{"compound": "diamond cubic silicon", "space_group": "Fd-3m", "system": "nickel in an interstitial position, charge-neutral", "method": "hybrid DFT (HSE06)", "remark": "rough, as an atom is too loosely held to be harmonic", "on-site force constant of Ni along the softest direction [eV/Å²]": 0.7, "middle eigenvalue of the on-site force-constant matrix of Ni [eV/Å²]": 7.8, "on-site force constant of Ni along the stiffest direction [eV/Å²]": 7.8}
{"compound": "zinc-blende GaAs", "space_group": "F-43m", "system": "interstitial Ni, neutral", "method": "DFT-PBEsol", "remark": "rough, as an atom is too loosely held to be harmonic", "on-site force constant of Ni along the softest direction [eV/Å²]": 1.1, "middle eigenvalue of the on-site force-constant matrix of Ni [eV/Å²]": 4.8, "on-site force constant of Ni along the stiffest direction [eV/Å²]": 4.8}